First-principles data

Hafnium at the zirconium position (site 3 of 3) in Zr5Ru6Al (space group C2/m) (1 in 10) was studied in vdW-DF3-opt2 (remark: doubtful: it includes the strain energy of another functional's geometry), where its substitution energy equals -0.30 eV.
Within DFT-PBEsol, antimony at the tellurium position in ZrOTe (space group P4/nmm) (1 in 8) (remark: doubtful: it includes the strain energy of another functional's geometry) is found to have a substitution energy of 1.24 eV.
Gallium at the indium position in Ti5In2 (space group C2/m) (1 in 8) was studied in DFT-HSE06, where its substitution energy equals -0.60 eV.
Chlorine at the tellurium position (site 2 of 2) in La4AsTe3 (space group Cmmm) (1 in 12) was studied in PET-OMat-S (machine-learned potential), where its substitution energy equals -0.10 eV.
Nitrogen at the oxygen position (site 2 of 3) in AgInSe2O8 (space group C2/m) (1 in 32) was studied in DFT-PBEsol, where its substitution energy equals 4.12 eV.
Within PET-OMat-S+D3(BJ) (machine-learned potential), barium at the strontium position in cubic perovskite cesium strontium fluoride (1 in 8) is found to have a substitution energy of 0.80 eV.
Silver at the magnesium position (8-fold site) in Mg4Sc5Au (space group P4/mmm) (1 in 16) was studied in PET-OMat-S (machine-learned potential), where its substitution energy equals -0.37 eV.
Ga substituting for Ge (site 3 of 3) in La2Pt3AgGe4 (space group C222) (1 in 12) was studied in DFT-PBEsol, where its substitution energy equals 0.16 eV.
Within DFT-PBEsol, Ge substituting for In (site 2 of 2) in In2GaAl3P6 (space group Pm) (1 in 4) is found to have a substitution energy of 0.96 eV.
Nickel at the indium position in CuAl2-type AgIn2 (1 in 16) was studied in r2SCAN+rVV10, where its substitution energy equals 0.79 eV.
Lead at the copper position in stannite-type Cu2HgSnSe4 (1 in 8) was studied in DFT-HSE06 (remark: doubtful: it includes the strain energy of another functional's geometry), where its substitution energy equals 1.29 eV.
Within r2SCAN+rVV10, tungsten at the vanadium position in beta-copper(II) orthovanadate (1 in 4) (remark: not the ground state; doubtful: it includes the strain energy of another functional's geometry) is found to have a substitution energy of 0.90 eV.